Simulation summary

crystal, space group, case, functional, computed VBM–CBM gap [eV]
Ba2CaPbSe4, "P2/m, monoclinic", -, RS-DDH, 2.96
ScB3N4, "Pm, monoclinic", -, r2SCAN, 1.09
Sc2Ga3N5, Imm2, -, HSE06, 3.68
RbPbSbCl6, "P312, trigonal", at 1.5 GPa, mBJ, 3.83